Simulation summary

- RhIrCa (Imma, No. 74): PBEsol speed of sound (longitudinal, polycrystalline) 4.838 km/s, S-wave velocity of the polycrystalline material 2.477 km/s, θD from the mean sound velocity 319.1 K
- HgZnNi2Pt8 (I4/mmm, No. 139): r2SCAN calculated energy gap 0.00 eV
- AsSeCl (P3m1, No. 156), -1.5% biaxial strain in the (0001) plane: LDA (remark: without LO-TO splitting) maximum zone-center phonon frequency (no LO-TO splitting) 290 cm⁻¹
- TiTaSi (Cmcm, No. 63): r2SCAN mass per unit volume 9.014 g/cm3, average nearest-neighbor distance 2.568 angstrom, cell length a 3.854 angstrom, lattice parameter b 9.179 angstrom, unit cell dimension c 5.351 angstrom, average distance from the Ti site to its 6 nearest neighbors 2.595 angstrom
- Si (P21/m, No. 11): r2SCAN (remark: without LO-TO splitting) maximum zone-center phonon frequency (no LO-TO splitting) 556 cm⁻¹; vs measured: Si (diamond, Fd-3m): highest zone-centre phonon = 520.2 cm⁻¹ (single crystal, 298 K, Raman scattering)
- AlBrI2 (P-1, No. 2): r2SCAN+D3(BJ)+SOC cell volume per atom 39.5 A^3/atom
- CaBa2GeTe4 (P2/m, No. 10): HSE06 calculated energy gap 2.27 eV
- Au2MgO4 (I41/a, No. 88): r2SCAN+D3(BJ) hole eff. mass (directional harmonic avg.) 0.880 m0
- GaNi6Ta (P4/mmm, No. 123): PBEsol ΔEf -0.40 eV per atom
- Ir3CoW2 (R-3m, No. 166): SevenNet-0 (machine-learned potential) (remark: not the ground state) VRH shear modulus G 64.22 GPa, E_VRH 180.9 GPa, elastic modulus C11 506.1 GPa, elastic modulus C12 350.1 GPa, elastic modulus C13 212.6 GPa, elastic modulus C33 446.9 GPa
- Y2C3N6 (C2/m, No. 12): WC cell volume per atom 12.5 A^3/atom
- NaCs2SbSe4 (I-42m, No. 121): r2SCAN lowest optical phonon frequency at Γ (imaginary shown as negative) 35.55 cm⁻¹, orientationally averaged electronic relative permittivity εr,∞ 4.174, directionally averaged long-wavelength refractive index 2.043, birefringence (ne − no) 0.011
- PdSrH6 (R-3m, No. 166), -0.75% uniaxial strain along [0001]: r2SCAN average strain perpendicular to the loading direction 0.162 %
- K2RbP (Fm-3m, No. 225): MACE-MPA-0 (machine-learned potential) (remark: without LO-TO splitting) maximum zone-center phonon frequency (no LO-TO splitting) 150 cm⁻¹
- CdPbBaO2Br2 (Cm, No. 8): SevenNet-l3i5 (machine-learned potential) ΔEf -1.62 eV per atom
- Ca2SnGeSe4 (P2/m): HSE06 bulk modulus K 54 GPa
- In3Sc2YN6 (P-3m1, No. 164): PBEsol elastic modulus C13 97.25 GPa, elastic modulus C33 360.8 GPa, elastic modulus C44 103.5 GPa, ν (Hill average) 0.243, speed of sound (longitudinal, polycrystalline) 7.085 km/s, S-wave velocity of the polycrystalline material 4.126 km/s
- WVB2 (Amm2, No. 38), at 10 GPa: PBEsol+SOC average DOS within approximately ±0.2 eV of the Fermi level 0.428 states/eV per atom
- AlRb2H5 (P4/mmm, No. 123), on the lattice of Cs2AlH5: PBEsol lowest optical phonon frequency at Γ (imaginary shown as negative) 53.34 cm⁻¹, orientationally averaged electronic relative permittivity εr,∞ 3.003, directionally averaged long-wavelength refractive index 1.733, birefringence (ne − no) 0.144
- NiRu3Si2 (P-4m2, No. 115): SCAN+rVV10 calculated energy gap 0.00 eV
- In3AuAs2Te2 (P-4m2, No. 115), at 6 GPa: PBEsol+D4 cell volume per atom 27.3 A^3/atom
- MgTiCuZn (F-43m): AM05 average DOS within approximately ±0.2 eV of the Fermi level 0.535 states/eV per atom, Fermi velocity averaged over the Fermi surface 4.113 10⁵ m/s
- ordered GaTe0.5S2.5 (P1, No. 1): PBEsol me* 0.61 m0
- V2TiSiC4 (P3m1), on the lattice of Ta2TiSiC4: PBEsol average DOS within approximately ±0.2 eV of the Fermi level 0.623 states/eV per atom